Rh(C2H4)2(acac)* on Rh(111) with 15.9 pre-adsorbed Zn* per nm², 1.57 nm² cell, acac: acetylacetonate by rev-vdW-DF2 → net Bader charge on the adsorbate -0.08 e, work function change on adsorption -0.44 eV, highest harmonic wavenumber of the adsorbate 3110 cm-1